Simulation summary

With r2SCAN with half a core hole, we obtain for an O atom (neighbours Ga at 1.88 Å (which has 4 O), Ga at 1.88 Å (4 O), Ga at 1.97 Å (5 O)) in Ga-Zn-O in the amorphous phase (Ga:Zn at. ratio 1:1) (defect-free, quenched sample 5, 1 eV broadening, energy scale calibrated to ZnO's measured peak) (remark: not checked against measurements; a learned potential made the glass) an O K-edge XAS peak cross-section (1st of 2 peaks) of 1.51 Mb and an oxygen K-edge photoabsorption cross section at peak 2 of 2 of 0.47 Mb.
With LAK with a full core hole on r2SCAN geometries, we obtain for an O atom (of a hydroxyl; neighbours Ga at 1.92 Å (which has 4 O), Ga at 1.95 Å (5 O); H at 0.993 Å; 0.99 Å from the defect) at interstitial H (charge +1; as a hydroxyl; nearest metals Ga at 2.3 Å, Ga at 2.4 Å, Ga at 2.7 Å, Ga at 2.9 Å and Ga at 3.0 Å) in amorphous Ga-Zn oxide (Ga:Zn = 5:1) (1 eV broadening, energy scale calibrated to ZnO's measured peak) (remark: not checked against measurements; a learned potential made the glass) an O K-edge XAS peak cross-section (1st of 2 peaks) of 0.94 Mb and an oxygen K-edge photoabsorption cross section at peak 2 of 2 of 1.50 Mb.
With r2SCAN with a full core hole, we obtain for an O atom (neighbours Ga at 1.88 Å (which has 4 O), Ga at 1.93 Å (4 O), In at 2.12 Å (6 O); 2.1 Å from the defect) at an O vacancy (charge +2; the missing O was bonded to 3 In and 1 Ga; nearest metals Ga at 2.3 Å, In at 2.3 Å, In at 2.4 Å, In at 2.7 Å and Ga at 2.9 Å) in In-Ga-O in the amorphous phase (In:Ga at. ratio 1:2) (1 eV broadening, energy scale calibrated to ZnO's measured peak) (remark: not checked against measurements; a learned potential made the glass) an O K-edge XAS peak cross-section (1st of 2 peaks) of 1.27 Mb and an oxygen K-edge photoabsorption cross section at peak 2 of 2 of 0.83 Mb.
With r2SCAN with half a core hole, we obtain for an O atom (neighbours Ga at 1.78 Å (which has 4 O), Zn at 1.91 Å (5 O), Zn at 2.02 Å (5 O)) in amorphous In-Ga-Zn-O (In:Ga:Zn = 1:4:1) (defect-free, quenched sample 5, 1 eV broadening, energy scale calibrated to ZnO's measured peak) (remark: not checked against measurements; a learned potential made the glass) an O K-edge XAS peak cross-section (1st of 4 peaks) of 1.38 Mb, an oxygen K-edge photoabsorption cross section at peak 2 of 4 of 0.69 Mb, an O K-edge absorption cross section at the 3rd of 4 peaks of 0.52 Mb and an absolute height of the 4th of 4 oxygen K-edge XAS peaks of 0.57 Mb.
With r2SCAN with a full core hole, we obtain for an O atom (neighbours Ga at 1.89 Å (which has 5 O), In at 2.07 Å (5 O), In at 2.24 Å (5 O)) in amorphous In-Ga-Zn-O (In:Ga:Zn = 4:1:1) (defect-free, quenched sample 5, 1 eV broadening, energy scale calibrated to ZnO's measured peak) (remark: not checked against measurements; a learned potential made the glass) an O K-edge XAS peak cross-section (1st of 3 peaks) of 0.93 Mb, an oxygen K-edge photoabsorption cross section at peak 2 of 3 of 0.70 Mb and an O K-edge absorption cross section at the 3rd of 3 peaks of 0.45 Mb.
Calculations on an O atom (of a hydroxyl; neighbours In at 2.26 Å (which has 5 O), In at 2.27 Å (6 O), In at 2.37 Å (6 O); H at 0.978 Å; 0.98 Å from the defect) at interstitial H (charge +1; as a hydroxyl; nearest metals In at 2.6 Å, In at 2.7 Å, In at 2.7 Å, In at 2.8 Å and In at 2.9 Å) in amorphous In-Zn oxide (In:Zn = 1:1) (1 eV broadening, energy scale calibrated to ZnO's measured peak) with r2SCAN with a full core hole (remark: not checked against measurements; a learned potential made the glass) yield an O K-edge XAS peak cross-section (1st of 2 peaks) of 1.14 Mb and an oxygen K-edge photoabsorption cross section at peak 2 of 2 of 0.99 Mb.
Calculations on an O atom (neighbours Zn at 2.02 Å (which has 4 O), Zn at 2.06 Å (4 O), Zn at 2.08 Å (4 O), In at 2.13 Å (5 O); 2.32 Å from the defect) at an O vacancy (charge +2; the missing O was bonded to 3 In and 2 Zn; nearest metals Zn at 2.2 Å, In at 2.4 Å, In at 2.4 Å, Zn at 2.4 Å and In at 2.6 Å) in In-Zn-O in the amorphous phase (In:Zn at. ratio 1:2) (1 eV broadening, energy scale calibrated to ZnO's measured peak) with r2SCAN with a full core hole (remark: not checked against measurements; a learned potential made the glass) yield an O K-edge XAS peak cross-section (1st of 2 peaks) of 1.28 Mb and an oxygen K-edge photoabsorption cross section at peak 2 of 2 of 0.56 Mb.
Calculations on an O atom (neighbours Ga at 1.86 Å (which has 4 O), Zn at 1.92 Å (4 O), In at 2.09 Å (6 O)) in amorphous In-Ga-Zn-O (In:Ga:Zn = 1:1:4) (defect-free, quenched sample 5, 1 eV broadening, energy scale calibrated to ZnO's measured peak) with LAK with a full core hole on r2SCAN geometries (remark: not checked against measurements; a learned potential made the glass) yield an O K-edge XAS peak cross-section (1st of 2 peaks) of 0.93 Mb and an oxygen K-edge photoabsorption cross section at peak 2 of 2 of 1.16 Mb.